DFT results

LiCdInSe3 (space group Cm), +2.4% biaxial strain in the (001) plane by DFT-PBEsol => volume 27.0 Å³ per atom